Computed values

When C10H22MnN4O16P4 (P-1) is calculated with r2SCAN+U+rVV10, the net spin moment is 0.09 Bohr magnetons per atom.
We ran r²SCAN on Sr2Pt4AgGe3 (P-4m2) and found that its interband contribution to ε_2 at 3 eV is 9.7 and its interband contribution to ε_2 at 5 eV is 5.2.
We ran r²SCAN on Sr2PtZn (P21/m) and found that its first-neighbor distance r(Pt–Zn) is 2.57 angstrom and its first-neighbor distance r(Sr–Zn) is 3.17 angstrom.
We ran r2SCAN+rVV10 on Nb4MoSe10 (R3m) and found that its electronic DOS at the Fermi energy is 0.32 per eV per atom.
When RbCoH4 (C2/m) is calculated with HSE06, the theoretical direct gap E_g^dir is 2.19 eV and the theoretical energy gap including spin-orbit interaction is 2.19 eV.
When BaMnSiSe4 (P21/m) is calculated with r2SCAN+rVV10, the electron effective mass at 7° from [101] is 0.69 m_0, the electron mass parallel to the b-axis is 0.86 m_0 and the electron effective mass at 12° from [10−1] is 3.1 m_0.
We ran r2SCAN+rVV10 on C19H13N5O2 (Cc) and found that its electron effective mass at 5° from the c axis is 17 m_0 and its effective electron mass at 5° to the a* axis is 45 m_0.
We ran r²SCAN on Na4ZnNp3N8 (R-3m) and found that its VB effective density of states at 300 K is 2.1e+20 cm⁻³, its valence-band separation E_v1 − E_v2 within the VBM spin channel is 0.09 eV and its ΔE to VB top of opposite spin is 0.07 eV.
When Cr3Ni12Zn (P4/mmm) is calculated with r²SCAN, the electronic DOS at the Fermi energy is 0.94 per eV per atom.
We ran r2SCAN+U+rVV10 on Li3Tl3CrBr8 (C2/m) and found that its modulus of the Cr atomic spin moment with SO coupling is 3.60 Bohr magnetons and its total spin magnetization with SOC is 4.00 μB per formula unit.
We ran HSE06 on Ag4Ni3Sb2O10 (C2/m) and found that its theoretical band gap is 2.04 eV.
When Au3InGa2 (P21/m) is calculated with r²SCAN, the real dielectric function ε_1(633 nm) is -17 and the ε_2 at 633 nm is 21.